Relaxed structures from a DFT study of an O vacancy in amorphous In-Ga oxide (In:Ga = 1:2)

They can include metastable forms and reference structures, such as a clean host or a free molecule. Learned potentials proposed many of the starting structures, and made any amorphous part.

A periodic cell (Ga48In24O107, charge +2), relaxed in r2SCAN:
179
Lattice="12.9683 0 0 0 12.9683 0 0 0 12.9683" pbc="T T T"
O 6.675 4.926 0.108
In 8.567 6.118 0.249
O 11.117 10.16 0.154
O 3.957 11.057 0.329
O 10.339 7.173 0.496
In 10.51 3.368 0.612
Ga 4.877 12.541 0.589
Ga 4.267 2.443 0.651
In 4.58 5.863 0.738
O 9.458 12.138 0.775
Ga 8.105 0.351 0.903
Ga 7.319 3.407 0.875
Ga 1.158 11.641 0.894
O 12.049 4.807 1.027
O 5.431 8.612 1.016
Ga 12.294 1.143 1.082
Ga 0.802 4.07 1.113
O 1.089 9.823 1.171
O 5.98 2.304 1.434
Ga 7.34 9.13 1.353
O 12.441 12.315 1.374
O 2.204 12.956 1.437
Ga 11.719 6.557 1.524
O 8.768 4.202 1.7
O 10.658 1.672 1.788
O 3.169 7.178 1.824
O 7.694 7.261 1.761
Ga 10.978 11.108 1.762
O 0.446 2.422 1.962
O 6.665 10.805 2.12
O 3.358 2.395 2.24
O 1.825 4.881 2.373
O 4.819 0.014 2.531
Ga 4.305 8.434 2.473
O 5.041 5.18 2.627
O 0.058 7.274 2.58
O 8.744 9.377 2.698
O 7.927 0.475 2.768
Ga 2.972 0.706 2.848
Ga 0.412 9.194 2.865
O 10.395 6.254 2.986
O 11.645 9.73 2.987
Ga 1.8 6.651 3.051
Ga 5.22 11.255 3.105
Ga 8.97 7.616 3.166
O 3.852 10.076 3.233
In 6.259 1.644 3.428
O 10.267 11.824 3.386
In 8.208 11.275 3.509
In 3.426 4.032 3.588
In 10.209 0.942 3.676
Ga 0.195 2.549 3.815
In 8.859 4.507 3.771
O 1.108 10.887 3.812
Ga 6.06 6.135 3.862
O 5.399 7.897 3.874
O 1.814 8.374 3.914
O 6.975 3.564 4.026
O 12.379 0.954 4.231
O 7.897 6.361 4.254
O 9.842 2.856 4.369
O 12.308 4.042 4.493
Ga 2.484 9.968 4.549
O 2.555 0.369 4.586
Ga 11.253 6.471 4.625
O 2.452 5.66 4.704
O 4.366 2.51 4.838
O 1.756 3.007 4.818
O 6.018 11.181 4.77
O 10.042 7.969 4.934
In 10.887 10.116 4.938
In 0.632 12.464 5.064
O 5.172 5.377 5.3
O 12.929 6.488 5.278
O 6.68 1.134 5.433
Ga 0.845 4.72 5.396
O 8.866 10.665 5.396
In 5.434 9.145 5.562
O 9.662 0.478 5.706
O 10.119 5.456 5.731
In 5.942 3.493 5.814
Ga 2.965 1.695 5.884
O 12.602 9.343 6.026
In 10.784 3.487 6.111
O 3.458 9.778 6.065
Ga 3.656 6.088 6.153
Ga 8.866 6.968 6.153
O 7.411 8.356 6.277
O 11.885 11.77 6.293
Ga 8.226 1.307 6.457
In 5.763 12.437 6.49
Ga 0.363 7.754 6.572
Ga 7.89 10.056 6.802
O 1.565 11.686 6.791
Ga 11.06 0.338 6.881
O 4.657 7.573 6.869
O 11.878 1.993 7.033
O 8.849 2.91 7.035
O 7.682 5.845 7.038
O 2.139 7.075 7.006
O 0.394 4.29 7.143
O 4.205 0.634 7.162
O 1.711 1.482 7.334
O 3.386 4.615 7.258
O 6.083 10.467 7.31
Ga 0.071 10.616 7.521
Ga 3.02 8.719 7.558
O 7.474 0.099 7.698
O 6.008 3.23 7.803
O 9.733 7.671 7.887
In 6.455 7.257 7.951
Ga 0.404 2.61 8.104
O 12.591 6.878 8.073
O 1.262 9.164 8.132
O 9.012 10.551 8.135
In 7.888 4.239 8.304
Ga 1.883 12.799 8.274
O 10.272 0.122 8.537
In 1.575 5.461 8.484
Ga 4.594 4.33 8.639
Ga 10.879 6.455 8.697
O 11.806 9.665 8.76
Ga 8.678 12.235 8.789
O 9.967 4.884 8.881
Ga 10.044 9.233 8.877
O 0.434 11.862 9.041
O 5.931 5.603 9.085
O 4.001 8.917 9.127
In 4.838 1.088 9.161
O 7.014 8.788 9.246
Ga 5.534 10.012 9.367
O 1.253 3.621 9.546
Ga 0.085 8.36 9.463
O 12.604 1.634 9.648
O 5.503 11.859 9.689
O 2.961 0.191 9.761
O 4.325 2.958 9.848
O 3.33 5.436 9.774
Ga 11.045 0.798 10.093
O 1.289 7.025 10.163
O 11.507 7.194 10.346
O 9.766 2.14 10.45
O 7.721 3.885 10.361
O 6.567 1.203 10.451
Ga 10.142 4.029 10.513
In 3.415 7.383 10.529
O 8.36 12.072 10.588
O 11.957 4.23 10.741
O 9.552 9.27 10.655
Ga 12.935 11.387 10.753
Ga 7.979 2.186 11.014
O 11.286 12.202 11.049
Ga 6.602 12.412 11.048
Ga 0.131 2.75 11.084
In 2.846 3.754 11.076
In 6.421 5.475 11.076
Ga 7.564 8.732 11.116
O 0.145 9.53 11.101
O 5.771 9.627 11.244
O 7.872 6.942 11.383
In 12.926 5.889 11.465
Ga 2.476 0.405 11.56
O 1.737 2.042 11.772
O 4.858 6.662 11.838
In 11.051 8.432 12.021
In 9.599 11.077 11.983
O 1.27 12.007 11.984
O 2.918 8.706 12.07
O 9.6 4.557 12.171
O 1.266 4.532 12.348
O 4.089 0.911 12.531
O 11.977 2.101 12.495
Ga 1.165 8.843 12.572
Ga 4.545 9.506 12.596
O 8.065 9.601 12.695
O 4.041 4.014 12.791
O 12.928 7.448 12.84
O 8.233 2.01 12.891
O 6.617 12.583 12.896

A periodic cell (Ga48In24O107, charge +2), relaxed in HSE06:
179
Lattice="12.9683 0 0 0 12.9683 0 0 0 12.9683" pbc="T T T"
O 6.673 4.916 0.1
In 8.57 6.108 0.245
O 11.099 10.149 0.152
O 3.963 11.056 0.304
O 10.361 7.127 0.455
In 10.52 3.38 0.629
Ga 4.873 12.536 0.586
Ga 4.269 2.434 0.672
In 4.572 5.822 0.746
O 9.462 12.143 0.747
Ga 8.099 0.338 0.887
Ga 7.325 3.397 0.852
Ga 1.157 11.65 0.887
O 5.447 8.636 1.027
Ga 12.291 1.154 1.082
Ga 0.794 4.069 1.12
O 12.044 4.794 1.075
O 1.079 9.834 1.156
Ga 7.356 9.135 1.343
O 5.984 2.313 1.448
O 12.44 12.325 1.356
Ga 11.713 6.548 1.535
O 2.211 12.937 1.464
O 8.76 4.188 1.704
O 7.719 7.269 1.735
Ga 10.985 11.117 1.749
O 10.66 1.679 1.787
O 3.199 7.165 1.83
O 0.445 2.422 1.972
O 6.687 10.807 2.134
O 3.371 2.384 2.263
O 1.831 4.881 2.368
O 4.828 0.002 2.531
O 0.075 7.282 2.542
Ga 4.329 8.425 2.474
O 5.027 5.173 2.643
O 7.931 0.463 2.749
O 8.741 9.362 2.707
Ga 0.416 9.194 2.849
Ga 2.987 0.695 2.861
O 10.395 6.273 2.987
Ga 1.808 6.651 3.033
O 11.658 9.754 2.996
Ga 5.238 11.248 3.11
Ga 8.953 7.601 3.172
O 3.87 10.068 3.224
In 6.297 1.634 3.421
O 10.261 11.831 3.363
In 8.228 11.261 3.501
In 3.407 4.023 3.596
In 10.221 0.94 3.667
Ga 0.193 2.543 3.823
In 8.823 4.49 3.765
O 1.121 10.877 3.821
Ga 6.04 6.133 3.875
O 5.401 7.898 3.89
O 1.813 8.371 3.89
O 6.964 3.538 4.052
O 12.384 0.945 4.236
O 7.879 6.337 4.231
O 9.829 2.854 4.342
O 12.3 4.026 4.512
Ga 2.5 9.95 4.528
O 2.542 0.379 4.594
Ga 11.226 6.454 4.638
O 2.445 5.657 4.705
O 1.741 3.011 4.817
O 6.007 11.172 4.781
O 4.332 2.527 4.875
O 10.028 7.954 4.948
In 10.893 10.104 4.937
In 0.634 12.447 5.055
O 5.168 5.381 5.315
O 12.908 6.487 5.268
O 6.676 1.118 5.423
Ga 0.836 4.723 5.396
O 8.883 10.66 5.387
In 5.435 9.149 5.573
O 9.675 0.502 5.695
O 10.1 5.438 5.732
In 5.909 3.491 5.815
Ga 2.95 1.693 5.895
O 12.589 9.34 6.035
In 10.761 3.465 6.08
O 3.454 9.769 6.055
Ga 3.65 6.1 6.152
Ga 8.878 6.977 6.187
O 7.414 8.358 6.282
O 11.889 11.777 6.285
Ga 8.223 1.303 6.444
In 5.769 12.432 6.493
Ga 0.348 7.746 6.568
Ga 7.897 10.058 6.793
O 1.553 11.707 6.798
Ga 11.07 0.347 6.871
O 4.659 7.581 6.863
O 11.877 2.01 7.028
O 8.844 2.906 7.025
O 2.132 7.092 6.996
O 0.432 4.304 7.149
O 7.696 5.87 7.077
O 4.231 0.633 7.174
O 3.394 4.657 7.287
O 6.096 10.471 7.3
O 1.723 1.499 7.361
Ga 0.071 10.621 7.519
Ga 3.012 8.726 7.556
O 7.492 0.083 7.676
O 6.023 3.287 7.794
O 9.755 7.674 7.896
In 6.444 7.266 7.952
Ga 0.402 2.632 8.108
O 12.594 6.883 8.073
O 1.265 9.181 8.132
O 9.019 10.543 8.128
In 7.908 4.242 8.296
Ga 1.869 12.808 8.282
O 10.276 0.128 8.524
In 1.603 5.467 8.483
Ga 4.606 4.346 8.654
Ga 10.891 6.46 8.715
O 11.813 9.671 8.758
Ga 8.69 12.229 8.775
O 9.968 4.899 8.912
Ga 10.056 9.237 8.881
O 0.425 11.877 9.043
O 5.901 5.647 9.11
O 4 8.898 9.123
In 4.816 1.078 9.173
O 7.011 8.787 9.247
Ga 5.527 9.995 9.386
Ga 0.095 8.372 9.457
O 12.582 1.672 9.649
O 1.23 3.652 9.559
O 5.503 11.835 9.711
O 2.961 0.174 9.765
O 4.305 2.951 9.827
O 3.322 5.429 9.807
Ga 11.038 0.808 10.081
O 1.306 7.036 10.143
O 7.688 3.89 10.34
O 11.531 7.212 10.343
O 6.568 1.198 10.421
O 9.756 2.147 10.442
Ga 10.149 4.028 10.53
In 3.433 7.376 10.54
O 8.366 12.064 10.572
O 9.566 9.265 10.658
O 11.948 4.26 10.787
Ga 12.934 11.398 10.751
Ga 7.967 2.2 10.998
O 11.285 12.212 11.037
Ga 6.617 12.42 11.036
Ga 0.124 2.773 11.092
In 2.843 3.746 11.076
In 6.427 5.493 11.08
Ga 7.563 8.727 11.116
O 0.16 9.547 11.093
O 5.754 9.565 11.242
In 12.967 5.907 11.444
O 7.872 6.943 11.397
Ga 2.475 0.409 11.559
O 1.735 2.043 11.744
O 4.846 6.635 11.862
In 11.062 8.425 12.022
In 9.604 11.074 11.97
O 1.265 12.023 11.984
O 2.923 8.691 12.074
O 9.557 4.51 12.184
O 1.249 4.518 12.351
O 4.076 0.91 12.55
O 11.982 2.125 12.509
Ga 1.171 8.853 12.56
Ga 4.544 9.495 12.603
O 8.057 9.619 12.68
O 4.017 3.993 12.804
O 12.942 7.455 12.811
O 8.197 1.992 12.87
O 6.607 12.581 12.883

A periodic cell (Ga48In24O107, charge +2), relaxed in r2SCAN:
179
Lattice="12.9683 0 0 0 12.9683 0 0 0 12.9683" pbc="T T T"
O 6.701 4.933 0.115
O 11.064 10.158 0.148
In 8.613 6.089 0.262
O 10.374 7.174 0.46
In 10.541 3.341 0.618
O 3.857 11.137 0.595
Ga 4.884 12.595 0.626
Ga 4.282 2.488 0.652
In 4.611 5.896 0.721
O 9.41 12.108 0.786
Ga 8.064 0.338 0.898
Ga 7.347 3.4 0.862
O 5.414 8.706 0.94
Ga 1.202 11.655 0.91
O 12.058 4.823 1.008
Ga 12.362 1.134 1.099
Ga 0.816 4.102 1.117
O 1.11 9.835 1.171
Ga 7.323 9.15 1.305
O 12.436 12.289 1.332
O 5.99 2.323 1.437
O 2.036 0.133 1.487
Ga 11.727 6.565 1.53
O 8.79 4.2 1.704
O 7.695 7.284 1.713
O 10.703 1.65 1.785
O 3.192 7.219 1.806
Ga 10.974 11.117 1.75
O 0.443 2.473 1.974
O 6.652 10.811 2.127
O 3.363 2.445 2.233
O 1.842 4.917 2.372
Ga 4.337 8.477 2.438
O 4.8 0.06 2.566
O 5.043 5.207 2.614
O 0.071 7.287 2.573
O 8.747 9.396 2.639
O 7.921 0.482 2.771
Ga 2.962 0.761 2.849
Ga 0.421 9.206 2.86
O 10.394 6.283 2.971
Ga 1.823 6.68 3.041
O 11.652 9.732 2.971
Ga 8.961 7.641 3.142
Ga 5.215 11.293 3.121
O 3.889 10.07 3.299
In 6.26 1.663 3.438
O 10.28 11.828 3.379
In 8.214 11.29 3.484
In 3.435 4.064 3.594
In 10.227 0.947 3.665
Ga 0.202 2.569 3.823
In 8.859 4.518 3.772
O 5.435 7.915 3.839
O 1.116 10.899 3.816
Ga 6.064 6.139 3.857
O 1.812 8.387 3.917
O 6.972 3.595 4.026
O 12.394 0.968 4.225
O 7.9 6.383 4.234
O 9.838 2.859 4.358
O 12.304 4.057 4.501
O 2.555 0.402 4.586
Ga 11.246 6.492 4.619
Ga 2.482 9.975 4.566
O 2.459 5.687 4.71
O 4.366 2.54 4.831
O 1.759 3.037 4.822
O 6.036 11.223 4.78
O 10.04 7.987 4.929
In 10.917 10.134 4.923
In 0.649 12.488 5.064
O 5.177 5.391 5.298
O 12.92 6.5 5.278
O 6.668 1.169 5.448
Ga 0.847 4.739 5.396
O 8.895 10.668 5.367
In 5.429 9.156 5.535
O 9.685 0.487 5.687
O 10.108 5.462 5.71
In 5.945 3.496 5.82
Ga 2.983 1.708 5.892
O 12.621 9.356 6.029
In 10.785 3.49 6.097
Ga 8.863 6.968 6.148
O 3.458 9.783 6.079
Ga 3.666 6.103 6.158
O 7.432 8.343 6.302
O 11.902 11.78 6.294
Ga 8.244 1.322 6.419
Ga 0.37 7.76 6.569
In 5.77 12.434 6.559
Ga 7.905 10.068 6.746
O 1.584 11.709 6.794
Ga 11.057 0.336 6.889
O 4.668 7.588 6.88
O 11.867 1.999 7.043
O 8.856 2.924 7.023
O 2.145 7.088 7.011
O 4.2 0.677 7.141
O 0.398 4.307 7.145
O 7.686 5.864 7.067
O 1.71 1.502 7.34
O 3.398 4.636 7.27
O 6.1 10.403 7.263
Ga 0.104 10.637 7.52
O 7.533 0.096 7.644
Ga 3.033 8.726 7.57
O 6.012 3.24 7.812
O 9.746 7.662 7.904
In 6.46 7.294 7.981
Ga 0.4 2.625 8.101
O 12.602 6.892 8.08
O 1.283 9.182 8.143
O 8.955 10.508 8.159
In 7.896 4.238 8.311
Ga 1.907 12.825 8.28
O 10.27 0.067 8.542
In 1.592 5.473 8.486
Ga 4.61 4.35 8.648
Ga 10.892 6.444 8.72
Ga 10.098 9.248 8.822
O 11.842 9.689 8.757
Ga 8.645 12.218 8.803
O 9.969 4.878 8.905
O 5.952 5.617 9.097
O 4.002 8.943 9.15
O 0.459 11.88 9.051
In 4.868 1.118 9.153
Ga 5.464 10.121 9.349
O 5.591 11.983 9.318
Ga 0.114 8.366 9.46
O 6.834 8.773 9.461
O 12.596 1.638 9.641
O 1.243 3.644 9.55
O 2.987 0.203 9.771
O 3.346 5.457 9.786
O 4.336 2.979 9.855
Ga 11.043 0.784 10.079
O 1.316 7.045 10.176
O 7.704 3.815 10.36
O 11.543 7.192 10.352
O 6.516 1.098 10.534
O 9.746 2.097 10.451
Ga 10.126 3.988 10.526
In 3.441 7.398 10.553
O 9.624 9.25 10.622
O 8.286 12.003 10.585
O 11.944 4.223 10.768
Ga 12.956 11.406 10.761
Ga 7.941 2.098 11.017
Ga 7.828 8.627 11.043
Ga 6.464 12.202 11.033
O 11.289 12.194 11.048
Ga 0.12 2.744 11.08
In 2.847 3.769 11.073
In 6.453 5.444 11.08
O 0.154 9.544 11.111
O 7.997 6.843 11.329
O 5.564 10.405 11.272
In 12.94 5.884 11.469
Ga 2.476 0.436 11.555
O 1.735 2.069 11.76
O 4.936 6.719 11.826
In 11.144 8.449 12.02
O 2.962 8.802 12.042
In 9.581 11.098 11.969
O 1.306 12.011 11.989
O 9.592 4.503 12.186
O 1.303 4.571 12.362
O 12.008 2.085 12.507
O 4.054 0.933 12.569
Ga 1.208 8.862 12.57
O 7.964 9.601 12.591
Ga 4.495 9.729 12.617
O 4.077 4.05 12.765
O 0.017 7.46 12.835
O 8.243 1.992 12.898
O 6.587 12.59 12.912

A periodic cell (Ga48In24O107, charge +2), relaxed in HSE06:
179
Lattice="12.9683 0 0 0 12.9683 0 0 0 12.9683" pbc="T T T"
O 6.698 4.925 0.105
O 11.051 10.15 0.145
In 8.617 6.085 0.259
O 10.4 7.135 0.427
In 10.548 3.356 0.636
O 3.861 11.135 0.576
Ga 4.876 12.592 0.627
Ga 4.282 2.48 0.673
In 4.602 5.857 0.726
Ga 7.35 3.394 0.844
O 9.414 12.116 0.758
Ga 8.055 0.326 0.882
O 5.432 8.728 0.942
Ga 1.197 11.666 0.905
Ga 12.353 1.148 1.101
Ga 0.807 4.098 1.125
O 12.051 4.808 1.067
O 1.101 9.847 1.154
Ga 7.341 9.153 1.296
O 12.433 12.303 1.318
O 5.991 2.332 1.449
O 2.047 0.112 1.517
Ga 11.719 6.553 1.545
O 8.78 4.192 1.709
O 7.719 7.289 1.692
Ga 10.981 11.127 1.739
O 10.703 1.664 1.792
O 3.223 7.208 1.807
O 0.445 2.468 1.985
O 6.673 10.811 2.138
O 3.377 2.433 2.257
O 1.852 4.918 2.361
Ga 4.362 8.473 2.43
O 0.089 7.296 2.53
O 4.809 0.049 2.57
O 5.029 5.202 2.628
O 8.743 9.38 2.651
O 7.921 0.467 2.752
Ga 0.425 9.206 2.842
Ga 2.975 0.751 2.866
O 10.394 6.301 2.976
Ga 1.833 6.68 3.019
O 11.666 9.757 2.981
Ga 5.232 11.286 3.124
Ga 8.945 7.626 3.151
O 3.901 10.066 3.279
In 6.294 1.649 3.431
O 10.272 11.836 3.357
In 8.232 11.275 3.476
In 3.415 4.055 3.602
In 10.238 0.944 3.66
Ga 0.199 2.561 3.832
In 8.822 4.501 3.77
O 5.437 7.922 3.849
O 1.128 10.889 3.825
Ga 6.043 6.144 3.866
O 1.813 8.383 3.891
O 6.96 3.565 4.048
O 12.397 0.959 4.233
O 7.883 6.359 4.214
O 9.821 2.855 4.337
O 12.292 4.038 4.521
Ga 2.5 9.956 4.541
O 2.542 0.41 4.598
Ga 11.217 6.473 4.636
O 2.452 5.684 4.708
O 1.744 3.041 4.819
O 6.024 11.21 4.789
O 4.332 2.558 4.867
O 10.027 7.971 4.946
In 10.923 10.121 4.923
In 0.651 12.47 5.056
O 5.175 5.398 5.31
O 12.9 6.497 5.267
O 6.664 1.152 5.438
Ga 0.838 4.738 5.395
O 8.909 10.66 5.355
In 5.43 9.159 5.546
O 9.694 0.509 5.682
O 10.086 5.442 5.713
In 5.914 3.497 5.818
Ga 2.977 1.7 5.91
O 12.61 9.35 6.038
In 10.762 3.465 6.071
O 3.455 9.774 6.066
Ga 3.659 6.114 6.154
Ga 8.874 6.975 6.184
O 7.434 8.343 6.311
O 11.904 11.784 6.286
Ga 8.237 1.317 6.412
Ga 0.356 7.749 6.562
In 5.774 12.43 6.557
Ga 7.913 10.067 6.737
O 1.57 11.729 6.802
Ga 11.065 0.343 6.882
O 4.669 7.595 6.872
O 11.866 2.013 7.04
O 8.852 2.916 7.019
O 2.138 7.106 7.002
O 4.223 0.676 7.149
O 7.7 5.887 7.11
O 0.435 4.321 7.151
O 3.406 4.678 7.297
O 6.114 10.408 7.256
O 1.721 1.519 7.368
Ga 0.105 10.641 7.518
O 7.542 0.076 7.625
Ga 3.027 8.734 7.567
O 6.028 3.295 7.798
O 9.771 7.664 7.911
In 6.445 7.299 7.982
Ga 0.397 2.647 8.106
O 12.605 6.896 8.079
O 1.291 9.203 8.148
O 8.969 10.503 8.145
In 7.915 4.238 8.305
Ga 1.887 12.833 8.289
O 10.267 0.079 8.532
In 1.62 5.478 8.483
Ga 4.621 4.359 8.66
Ga 10.906 6.448 8.736
Ga 10.11 9.251 8.823
O 11.85 9.693 8.753
Ga 8.653 12.21 8.791
O 9.969 4.893 8.935
O 5.922 5.655 9.121
O 4.01 8.923 9.144
O 0.444 11.896 9.052
In 4.847 1.093 9.168
O 5.582 11.968 9.326
Ga 5.463 10.109 9.36
Ga 0.126 8.378 9.453
O 6.837 8.767 9.462
O 12.571 1.679 9.646
O 1.22 3.675 9.562
O 2.981 0.183 9.776
O 4.313 2.962 9.827
O 3.339 5.445 9.818
Ga 11.034 0.797 10.069
O 1.335 7.054 10.154
O 7.675 3.821 10.343
O 11.568 7.211 10.349
O 9.734 2.107 10.448
O 6.523 1.085 10.509
Ga 10.13 3.991 10.543
In 3.457 7.388 10.559
O 9.639 9.244 10.622
O 8.288 11.979 10.568
O 11.934 4.255 10.809
Ga 12.951 11.417 10.759
Ga 7.926 2.112 11.004
Ga 7.843 8.632 11.037
Ga 6.473 12.192 11.024
O 11.285 12.206 11.036
Ga 0.112 2.773 11.091
In 2.845 3.756 11.069
In 6.462 5.467 11.082
O 0.166 9.561 11.103
O 7.995 6.853 11.347
O 5.573 10.394 11.27
In 0.013 5.902 11.443
Ga 2.473 0.438 11.555
O 1.73 2.066 11.731
O 4.923 6.696 11.848
In 11.161 8.444 12.025
O 2.973 8.796 12.036
In 9.59 11.097 11.958
O 1.297 12.025 11.991
O 9.556 4.468 12.201
O 1.275 4.544 12.36
O 12.01 2.112 12.523
O 4.04 0.935 12.586
Ga 1.219 8.876 12.554
O 7.976 9.606 12.582
Ga 4.503 9.727 12.614
O 4.049 4.03 12.778
O 0.04 7.469 12.801
O 8.208 1.978 12.882
O 6.573 12.587 12.902

A periodic cell (Ga48In24O107, charge +2), relaxed in r2SCAN:
179
Lattice="12.9683 0 0 0 12.9683 0 0 0 12.9683" pbc="T T T"
O 6.577 12.605 0.044
O 7.09 4.651 0.065
O 11.038 10.161 0.104
In 10.472 3.083 0.434
In 8.677 6.038 0.36
O 10.39 7.168 0.477
Ga 4.32 2.413 0.644
O 3.56 11.196 0.646
In 3.559 5.856 0.743
Ga 4.845 12.486 0.66
Ga 1.285 11.666 0.802
Ga 8.112 0.426 0.922
O 12.232 4.936 0.928
O 9.317 12.003 0.884
O 5.36 8.87 0.991
O 1.081 9.847 1.034
O 12.454 12.239 1.198
Ga 12.658 1.123 1.291
Ga 0.897 4.189 1.312
O 1.681 0.392 1.389
Ga 7.285 9.159 1.358
O 9.36 4.422 1.491
O 5.934 2.281 1.596
Ga 6.396 4.069 1.604
Ga 11.743 6.607 1.597
Ga 11.028 11.146 1.721
O 10.887 1.59 1.795
O 7.692 7.268 1.799
O 3.057 7.493 2.006
O 3.209 2.57 2.103
O 0.456 2.658 2.234
O 4.962 5.195 2.238
O 2.053 5.114 2.373
O 6.55 10.793 2.414
O 4.55 0.028 2.454
O 0.128 7.351 2.546
Ga 4.424 8.548 2.557
O 8.772 9.433 2.572
Ga 2.815 0.873 2.72
O 7.969 0.554 2.788
Ga 0.478 9.29 2.777
O 11.674 9.737 2.914
O 10.503 6.391 3.089
Ga 8.969 7.722 3.228
O 7.105 4.306 3.262
Ga 1.773 6.808 3.3
In 8.336 11.396 3.337
Ga 5.155 11.447 3.405
O 10.399 11.893 3.378
In 9.147 4.627 3.524
O 1.268 10.972 3.484
In 10.201 1.05 3.64
In 6.122 1.392 3.585
In 3.519 4.111 3.615
Ga 6.242 5.961 3.726
O 4.049 10.034 3.696
O 5.539 7.725 3.788
Ga 0.221 2.626 4.08
O 1.623 8.498 4.112
O 12.38 0.997 4.2
O 9.86 2.972 4.415
O 8.037 6.452 4.362
O 2.41 0.463 4.459
O 4.383 2.405 4.604
O 2.507 5.692 4.737
O 5.859 12.496 4.719
Ga 11.266 6.656 4.792
Ga 2.353 10.056 4.782
In 10.898 10.089 4.847
In 0.548 12.389 4.825
O 12.381 4.036 4.91
O 1.835 3.091 5.027
O 5.09 5.186 4.999
O 10.009 8.073 4.986
O 8.871 10.644 5.226
O 7.032 2.242 5.251
O 0.016 6.502 5.277
O 9.465 0.461 5.559
In 5.307 8.619 5.638
Ga 0.952 4.824 5.747
Ga 2.952 1.673 5.797
O 10.207 5.585 5.908
O 12.459 9.176 6.046
In 5.552 3.42 6.066
O 3.345 9.132 6.081
In 10.699 3.547 6.246
Ga 8.774 6.859 6.161
O 1.514 11.136 6.21
O 11.836 11.711 6.216
Ga 3.648 5.955 6.267
Ga 8.161 1.435 6.406
O 7.422 8.203 6.458
Ga 7.866 9.991 6.541
Ga 0.545 7.723 6.596
O 6.059 10.342 6.573
Ga 10.798 0.158 6.757
In 5.401 12.277 6.785
O 11.715 1.774 6.895
O 1.912 6.388 7.039
O 4.831 7.132 7.045
O 4.352 1.116 7.051
O 3.82 4.282 7.108
O 1.679 1.093 7.234
O 7.655 5.73 7.191
O 9.027 2.77 7.318
Ga 0.01 10.51 7.338
O 7.276 0.211 7.497
O 0.55 3.962 7.477
Ga 0.273 2.162 7.818
Ga 2.984 9.679 7.771
O 3.645 11.411 7.842
O 9.598 7.649 8.047
O 1.25 9.02 8.034
O 6.073 3.131 8.076
O 12.521 6.895 8.081
O 8.717 10.457 8.107
In 6.558 7.185 8.213
Ga 2.308 12.613 8.301
In 7.891 4.121 8.383
O 10.004 12.876 8.409
Ga 10.823 6.474 8.742
O 11.775 9.701 8.723
Ga 4.574 4.417 8.785
O 10.241 4.741 8.759
In 1.151 5.49 8.801
Ga 9.991 9.315 8.794
O 0.736 11.711 8.842
Ga 8.205 12.145 8.761
In 5.04 1.437 9.094
O 4.01 8.974 9.177
O 6.216 11.67 9.244
O 5.94 5.551 9.4
O 12.579 1.587 9.524
Ga 0.016 8.341 9.477
O 3.128 5.405 9.645
O 6.722 8.681 9.698
Ga 5.43 10.056 9.656
O 3.292 0.299 9.768
Ga 10.953 0.613 9.823
O 4.227 3.081 9.988
Ga 9.98 3.845 10.324
O 1.23 7.116 10.257
O 9.859 1.967 10.413
O 0.436 4.216 10.434
O 11.507 7.099 10.403
In 3.314 7.398 10.436
O 8.052 3.777 10.459
O 6.522 1.101 10.561
O 9.583 9.262 10.631
Ga 0.102 11.403 10.596
O 8.376 12.176 10.658
O 11.393 12.144 10.865
O 0.147 9.571 11.026
Ga 8.038 1.991 11.11
Ga 0.125 2.472 11.075
Ga 6.532 12.224 11.139
In 2.805 3.936 11.222
Ga 7.88 8.545 11.163
In 6.183 5.453 11.437
O 5.287 10.678 11.417
Ga 2.626 0.455 11.474
O 1.847 2.103 11.539
O 7.906 6.759 11.476
O 10.737 4.501 11.791
In 12.656 5.654 11.793
O 1.385 12.074 11.836
O 4.508 6.587 11.951
In 11.129 8.443 12.011
O 2.906 8.811 11.978
In 9.61 11.149 11.973
Ga 1.149 8.827 12.482
O 4.065 0.868 12.608
O 12.264 2.115 12.637
O 7.855 9.648 12.613
O 4.33 3.987 12.714
O 1.728 4.957 12.734
Ga 4.287 9.771 12.724
O 8.589 1.861 12.846
O 12.927 7.473 12.804
